## Y$_7$ScV$_8$O$_{32}$ (space group I$\bar{4}$), (0 0 1) slab
r²SCAN results
specific surface energy: 0.81 J m-2

## Nb$_8$Rh (space group R$\bar{3}$), (01$\bar{1}$2) slab
r²SCAN results
specific surface energy: 2.56 J m-2

## MnBe$_2$Si (space group R3m), (10$\bar{1}$1) slab
r²SCAN results
specific surface energy: 1.52 J m-2

## AgZnAl$_2$ (space group R$\bar{3}$m), (10$\bar{1}$1) slab
r²SCAN results
specific surface energy: 0.84 J m-2

## VS2I2 (space group P-1), (1-12) surface
r²SCAN+D4 results
specific surface energy: 0.15 J m-2

## Pb$_5$Bi$_4$ (space group P2$_1$/m), (1 0 0) slab
r²SCAN+rVV10 results
specific surface energy: 0.44 J m-2

## KCu$_2$S$_3$ (space group P2$_1$/c), (0 0 1) slab
r²SCAN results
specific surface energy: 0.36 J m-2

## Y$_2$NiAlGe$_5$ (space group Amm2), (0 0 1) slab, nonmagnetic calculation
r²SCAN results
specific surface energy: 1.12 J m-2

## Rh$_{16}$Pt$_7$Ge (space group Cm), (2 0 $\bar{3}$) slab
r²SCAN results
specific surface energy: 2.38 J m-2

## RbAg$_3$Te$_2$ (space group C2/m), (3 1 1) slab
r²SCAN results
specific surface energy: 0.30 J m-2

## CaCoO$_2$ (space group Cmcm), (1 1 1) slab
r²SCAN results
specific surface energy: 0.88 J m-2

## Rh5Ga2As (space group Pbam), (010) surface
r²SCAN results
specific surface energy: 1.86 J m-2